Calculated properties

At the PBEsol level, the (110) surface of La-Ta-Fe compound LaTa2Fe3 (P4/mmm, tetragonal) (4.3 Å film) shows an E_vac − E_F of 3.5 eV.
According to r2SCAN, the (100) surface of tantalum vanadium silicide Ta2VSi2 (P4/mbm, tetragonal) (12.9 Å film) has a surface energy of 2.8 J m⁻².